Computed values

AlCOSc [#186]; r²SCAN (remark: without LO-TO splitting); highest phonon wavenumber at q = 0 (without LO–TO splitting): 829 cm-1